DFT results

monoclinic Fe1 Sc3 Si3 (space group C2/m) was studied in HISS, where its density of states within about 0.4 eV of the Fermi level equals 0.387 states/eV per atom.
Within MS-PBEl, orthorhombic Pd5 Sn1 (space group Cmmm) is found to have a density of states within about 0.4 eV of the Fermi level of 0.765 states/eV per atom.
O substituting for N (site 3 of 3) in TaNbCN (space group P3m1) (1 in 12) was studied in HSE06, where its density of states within about 0.4 eV of the Fermi level equals 0.288 states/eV per atom.
A neutral C interstitial (Cᵢ) in orthorhombic Ge4 Ni1 Pt4 Ru1 (space group Amm2) (30-atom host supercell) was studied in HSE06, where its density of states within about 0.4 eV of the Fermi level equals 0.353 states/eV per atom.
Within MS1, cubic In2 La6 O1 (space group Fm3̄m) is found to have a density of states within about 0.4 eV of the Fermi level of 0.984 states/eV per atom.
Within r2SCAN+rVV10, a Pt atom occupying a Pd lattice site (PtPd) in tetragonal Al4 Ca3 Pd4 (space group I4̄2m) (site fraction 1/12) is found to have a density of states within about 0.4 eV of the Fermi level of 0.454 states/eV per atom.
A Ni atom occupying a Mn lattice site (NiMn) (3-fold site) in hexagonal C2 Mn3 Zn1 (space group P6₃/mmc) (site fraction 1/24) was studied in PBEsol, where its density of states within about 0.4 eV of the Fermi level equals 0.580 states/eV per atom, its spin polarisation near the Fermi level equals -12.81 %, its net spin moment of the cell equals 39.45 μB and its largest spin moment on one atom equals 1.912 μB.
hexagonal niobium disulfide (NbS₂) (space group P6̄m2) was studied in r2SCAN+D3(BJ), where its density of states within about 0.4 eV of the Fermi level equals 0.702 states/eV per atom.
Ga substituting for Al (site 2 of 3) in La2Ag3CuAl4 (space group P-4m2) (25% Ga) was studied in optB88-vdW, where its density of states within about 0.4 eV of the Fermi level equals 0.642 states/eV per atom.
An O atom occupying a S lattice site (OS) in orthorhombic As2 S1 Ti5 (space group Pbam) (site fraction 1/4) was studied in r²SCAN, where its density of states within about 0.4 eV of the Fermi level equals 0.686 states/eV per atom.
Within optPBE-vdW, tetragonal Al2 Ca1 Pt1 Zn1 (space group I4mm) is found to have a density of states within about 0.4 eV of the Fermi level of 0.488 states/eV per atom.
Within PBEsol, a Sn atom occupying a Pt lattice site (SnPt) in L10 CoPt (space group P4/mmm) (site fraction 1/16) is found to have a density of states within about 0.4 eV of the Fermi level of 1.185 states/eV per atom, a spin polarisation near the Fermi level of -56.54 %, a net spin moment of the cell of 33.76 μB and a largest spin moment on one atom of 1.847 μB.
Within vdW-DF-cx, tetragonal Ga1 Ge1 Ir2 Sr2 (space group P4mm) is found to have a density of states within about 0.4 eV of the Fermi level of 0.476 states/eV per atom.
A Co atom occupying an Ir lattice site (CoIr) in tetragonal iridium oxide (IrO₂) (space group P4₂/mnm) (x_Co = 25%) was studied in r²SCAN, where its density of states within about 0.4 eV of the Fermi level equals 0.455 states/eV per atom.
Within LDA, monoclinic Mo4 S8 Se2 Ti1 (space group Cm) is found to have a density of states within about 0.4 eV of the Fermi level of 0.304 states/eV per atom.
Within vdW-DF3-opt2, a Zn atom occupying a Ga lattice site (ZnGa) in hexagonal Ga1 N2 Zr3 (space group P6₃/mmc) (site fraction 1/6) is found to have a density of states within about 0.4 eV of the Fermi level of 0.479 states/eV per atom.
Within BEEF-vdW, orthorhombic Mn1 Sb1 Ti1 (space group Pnma) (remark: doubtful) is found to have a density of states within about 0.4 eV of the Fermi level of 0.663 states/eV per atom, a spin polarisation near the Fermi level of -40.80 % and a largest spin moment on one atom of 2.929 μB.
Within PBEsol, a neutral Y-site vacancy (VY) in tetragonal Sb1 Sn3 Y2 (space group I4₁/amd) (24-atom host supercell) is found to have a density of states within about 0.4 eV of the Fermi level of 0.480 states/eV per atom.
An Au atom occupying a Pt lattice site (AuPt) in cubic Ag1 Mo6 Pt1 (space group Pm3̄) (site fraction 1/4) was studied in PBEsol, where its density of states within about 0.4 eV of the Fermi level equals 0.866 states/eV per atom.
Within r2SCAN+SOC, a neutral Au-on-Zn antisite in LaYAuZn (space group F-43m) (32-atom cell) is found to have a density of states within about 0.4 eV of the Fermi level of 0.752 states/eV per atom.
A Ga atom occupying a Zn lattice site (GaZn) in trigonal Au2 Ba1 La1 Zn2 (space group P3̄m1) (x_Ga = 12.5%) was studied in AM05, where its density of states within about 0.4 eV of the Fermi level equals 0.690 states/eV per atom.
Within optB88-vdW, In substituting for Si in Co3Si (space group P63/mmc) (1 in 6) is found to have a density of states within about 0.4 eV of the Fermi level of 1.384 states/eV per atom, a spin polarisation near the Fermi level of -51.66 %, a net spin moment of the cell of 18.71 μB and a largest spin moment on one atom of 1.145 μB.
hexagonal O1 Sc3 (space group P6₃22) was studied in HSE06, where its density of states within about 0.4 eV of the Fermi level equals 0.827 states/eV per atom.
monoclinic Cu2 Pd6 V1 (space group C2/m) was studied in HSE06, where its density of states within about 0.4 eV of the Fermi level equals 0.501 states/eV per atom.